[MS0] BaSrCaSiCl₂ in Imm2 (remark: doubtful: it includes the strain energy of another functional's geometry): energy relative to the composition-weighted average of Ba₂SrSiCl₂ and SrCa₂SiCl₂ in their Immm forms = 14.44 meV per atom